Q: What does r2SCAN+U give for trigonal Ba3MnSb2O9 (P-3m1)?
A: The shear modulus is 80.6 GPa, the Young's modulus is 202 GPa, the Poisson ratio is 0.25, the density is 6.76 g/cm³, the hydrostatic bulk modulus is 137 GPa and the universal anisotropy index is 0.13.